First-principles data

RPBE//r2SCAN+rVV10 predicts that the etch step (*O)SiF(CH3)2 + HF(g) + NH3(g) → *OH + NH3(g) + SiF2(CH3)2(g) (HF breaking the last Si-O back bond, with NH3 as the proton's relay) on α-cristobalite SiO2(101) slab terminated by 4.9 single Si–OH groups per nm² of surface (1.63 nm² cell) (remark: r2SCAN+rVV10 missed its lab check on barriers; a barrierless path may exist; a higher saddle may lie on the way) has a ΔETS vs. isolated reactants of 0.02 eV and a reverse barrier from the adsorbed products of 0.68 eV.
rev-vdW-DF2//r2SCAN+rVV10 predicts that the etch step I(g) → I (on its neighbour Si), with the surface's Si-Si (the named bond) parted, and Si-H formed (the first reaction of I• near the Si-Si dimer bond of (*Si)2(*SiH)SiI) on Si(100)(2×1)-H, one H atop each dimer atom (1.18 nm² cell) (remark: r2SCAN+rVV10 missed its lab check on barriers; a barrierless path may exist; another bond may react more easily; semilocal DFT tends to lower or remove radicals' barriers; the etchant has already bound at the start; the saddle may be that of another motion; without the halogen atom's spin-orbit coupling) has a ΔETS (relative to the separated reactants) of -0.66 eV.